Calculated properties

CsLi2Br3 (space group P-4m2)
functional: GGA-PBEsol
bulk modulus: 19 GPa

TiMnO3 (space group R3c)
functional: PBE0
magnetic moment: 0.0 μB per atom